transition-state theory on optB88-vdW//r2SCAN+rVV10 run on bare Cu(111) surface, reaction Si(NCO)4 → Si(NCO)3* + NCO* at a full inhibitor layer of butanethiol (bound by BuSH → C4H9S* + ½ H2; 6.1 per nm²), 1.48 nm² slab cell, gas phase at 10 Pa (remark: not checked against measurements; from a constrained structure, not a true saddle; includes a rearrangement of the surface; the final products' energy is unknown; the inhibitors move aside, over an unknown barrier; with estimated vibrations) finished: log10 of the site-normalised net rate (s⁻¹) at 150 °C, parallel reactions not considered = -64.8, log10 of the site-normalised net rate (s⁻¹) at 250 °C, parallel reactions not considered = -52.8, log10 of the site-normalised net rate (s⁻¹) at 350 °C, parallel reactions not considered = -44.7
transition-state theory on HSE06-D3(BJ)//r2SCAN+rVV10 run on amorphous HfO2 surface bearing 6.7 OH groups per nm², reaction Ru(acac)3 → Ru(acac)2* + acac* (Ru(acac)3 = tris(acetylacetonato)ruthenium), 2.39 nm² slab cell, gas phase at 10 Pa (remark: r2SCAN+rVV10 missed its lab check on sticking probabilities; a higher saddle may lie on the way; a lower path may exist; one patch of a glass that a learned potential made; the product can fall back, so it assumes a further step that takes 1 s; the saddle covers only part of the step; with estimated vibrations) finished: log10 of the site-normalised net rate (s⁻¹) at 150 °C, parallel reactions not considered = -10.5, log10 of the site-normalised net rate (s⁻¹) at 250 °C, parallel reactions not considered = -8.2, log10 of the site-normalised net rate (s⁻¹) at 350 °C, parallel reactions not considered = -9.4, log10 of the site-normalised net rate (s⁻¹) at 450 °C, parallel reactions not considered = -10.5
transition-state theory on ωB97M-V//r2SCAN+rVV10 run on amorphous SiO2 surface bearing 4.1 OH groups per nm², reaction [C8H17O3P]H* + Hf(NMe2)4 → [C8H17O3P]Hf(NMe2)3* + HNMe2 (Hf(NMe2)4 = tetrakis(dimethylamido)hafnium) at a full inhibitor layer of octylphosphonic acid (bound by OctPO3H2 + OH* → PC8H18O3* + H2O; 4.1 per nm²), 1.45 nm² slab cell, gas phase at 10 Pa (remark: not checked against measurements; a product has no bond to the surface, and might desorb; one patch of a glass that a learned potential made; other bonds change too; the slab has a lower form; with estimated vibrations) finished: log10 of the site-normalised net rate (s⁻¹) at 150 °C, parallel reactions not considered = -13.4, log10 of the site-normalised net rate (s⁻¹) at 250 °C, parallel reactions not considered = -11.9, log10 of the site-normalised net rate (s⁻¹) at 350 °C, parallel reactions not considered = -10.8
transition-state theory on r2SCAN+rVV10 run on bare W(110) surface, reaction MoO2Cl2 → MoOCl2* + O* at a full inhibitor layer of ethanol (bound by EtOH → C2H5O* + ½ H2; 6.7 per nm²), less one molecule per cell,, 1.48 nm² slab cell, gas phase at 10 Pa (remark: not checked against measurements; from a constrained structure, not a true saddle; other bonds change too; the adsorbed precursor is ionized, so this holds only at about one per cell; the reference layer relaxed to a lower form; the top may be a constrained point on the way into the layer; the top of the way in, as none of the reaction's own was located; with estimated vibrations) finished: log10 of the site-normalised net rate (s⁻¹) at 250 °C, parallel reactions not considered = 4.2, log10 of the site-normalised net rate (s⁻¹) at 400 °C, parallel reactions not considered = 4.1, log10 of the site-normalised net rate (s⁻¹) at 550 °C, parallel reactions not considered = 4.0